triclinic ordered Sn$_{0.6}$Ge$_{0.1}$Si$_{0.3}$ [P1, no. 1] | r2SCAN | density of electronic states g(E) within roughly 0.4 eV on either side of the Fermi level 0.116 states/eV per atom
tetragonal Ca$_{2}$MgAu$_{4}$Ga$_{3}$ [P$\bar{4}$m2, no. 115], point defect $\mathrm{Cu_{Au}}$ (site 1 of 3), 1-in-16 replacement | PBEsol | density of electronic states g(E) within roughly 0.4 eV on either side of the Fermi level 0.460 states/eV per atom
hexagonal BaPd$_{6}$Si$_{4}$ [P$\bar{6}$m2, no. 187], point defect $\mathrm{In_{Si}}$ (8-fold site), 1-in-12 replacement | optB88-vdW | density of electronic states g(E) within roughly 0.4 eV on either side of the Fermi level 0.411 states/eV per atom
trigonal ordered HfSe$_{1.5}$Te$_{0.5}$ [P3m1, no. 156], point defect $\mathrm{V_{Hf}}^{0}$ (site 3 of 4), supercell size: 36 atoms | r2SCAN+D3(BJ) | density of electronic states g(E) within roughly 0.4 eV on either side of the Fermi level 0.099 states/eV per atom
tetragonal Ta$_{4}$RhGa [I422, no. 97] | BLYP | density of electronic states g(E) within roughly 0.4 eV on either side of the Fermi level 0.890 states/eV per atom
trigonal Nb$_{3}$AlC$_{2}$N$_{2}$ [P3m1, no. 156], point defect $\mathrm{Al_{Nb}}^{0}$ (next to 1 C and 3 N), supercell size: 32 atoms | SCAN | density of electronic states g(E) within roughly 0.4 eV on either side of the Fermi level 0.300 states/eV per atom
cubic CaPtSi [P2$_{1}$3, no. 198], point defect $\mathrm{Sn_{Si}}$, 1-in-16 replacement | HSE03 | density of electronic states g(E) within roughly 0.4 eV on either side of the Fermi level 0.251 states/eV per atom
orthorhombic ZrTiTa$_{2}$Si$_{8}$ [Amm2, no. 38] | AM05 | density of electronic states g(E) within roughly 0.4 eV on either side of the Fermi level 0.418 states/eV per atom
triclinic La$_{3}$Y$_{3}$PSb$_{5}$ [P1, no. 1] | r2SCAN | density of electronic states g(E) within roughly 0.4 eV on either side of the Fermi level 0.129 states/eV per atom | ΔH$_{mix}$ relative to La$_{6}$PSb$_{5}$ (C2/m) and Y$_{6}$PSb$_{5}$ (C2/m) 13.91 meV atom⁻¹
rhombohedral Ir$_{2}$Co$_{5}$ [R$\bar{3}$m, no. 166], point defect $\mathrm{Rh_{Co}}$ (site 2 of 3), 5% Rh doping | PBEsol | density of electronic states g(E) within roughly 0.4 eV on either side of the Fermi level 1.293 states/eV per atom | spin polarisation of the electronic states near the Fermi level -27.73 % | M$_{tot}$ per cell 32.92 μ_B | maximum spin magnetic moment on a single atom 1.732 μ_B
TaW5Mo2 [I4/mmm] | HSE06 | density of electronic states g(E) within roughly 0.4 eV on either side of the Fermi level 0.330 states/eV per atom
orthorhombic La$_{2}$Pt$_{4}$SnSi$_{3}$ [C222, no. 21], point defect $\mathrm{Ge_{Si}}$ (5-fold site), 1-in-9 replacement | r2SCAN | density of electronic states g(E) within roughly 0.4 eV on either side of the Fermi level 0.464 states/eV per atom
trigonal ScHf$_{3}$Al$_{8}$ [P3m1, no. 156], point defect $\mathrm{Si_{Al}}$ (site 3 of 4), 1-in-24 replacement | LDA | density of electronic states g(E) within roughly 0.4 eV on either side of the Fermi level 0.403 states/eV per atom
monoclinic Mg$_{5}$Ag$_{6}$Cd [C2/m, no. 12] | HSE12s (remark: doubtful) | density of electronic states g(E) within roughly 0.4 eV on either side of the Fermi level 0.235 states/eV per atom
hexagonal Ti$_{5}$Ta [P$\bar{6}$2m, no. 189], point defect $\mathrm{Mo_{Ta}}$, 1-in-6 replacement | r2SCAN+SOC | density of electronic states g(E) within roughly 0.4 eV on either side of the Fermi level 1.322 states/eV per atom
trigonal AgAu$_{5}$Zn$_{3}$Ga$_{6}$ [P31m, no. 157], middle one of the dopant pairs | GAM | density of electronic states g(E) within roughly 0.4 eV on either side of the Fermi level 0.369 states/eV per atom